First-principles data

HSE predicts that Ti3FeO6 in Cmc21 (remark: doubtful) has a largest single-site spin moment (m_max) of 3.533 Bohr magnetons.